Q: What does PBEsol give for diffusion of the pair of substitutional Ti and a vacancy on Si sites along the Σ11 (113)[1-10] symmetric tilt grain boundary in fluorite NiSi2 (remark: not checked against measurements)?
A: The segregation energy referenced to the identical defect in bulk NiSi₂ (negative values favor segregation) is -1.59 eV.

Task: estimate the PBEsol result for diffusion of the Ni vacancy along the coincidence interface of Si-terminated NiSi2(111) with N-terminated TiN(111) (7:12 surface unit cells, twist angle 10.9°, in-plane strain in TiN of -2.8% and -2.8%) (remark: the same calculation in r2SCAN missed its lab check; an idealized interface).
Answer: segregation energy referenced to the identical defect in bulk NiSi₂ (negative values favor segregation) -1.68 eV